Calculated properties

* indium zirconium selenide (In2ZrSe3) (P2_1/m, monoclinic): r²SCAN+rVV10 formation energy -1.0 eV/atom